CeNiAlSi3 in Cmcm, orthorhombic
functional: DFT-r2SCAN
average volume per atom: 16.5 Å³ per atom

Sc5Ga3N8 in Cmm2
functional: PET-OMat-S (machine-learned potential)
average volume per atom: 10.9 Å³ per atom